DFT results

YLuTi2N2O4 (C2, No. 5)
functional: r2SCAN+D3(BJ)-ATM
remark: doubtful: the cell and its end members may not have kept one structure
ΔE_mix vs. I212121 YTiNO2 and I212121 LuTiNO2: -0.025 meV atom⁻¹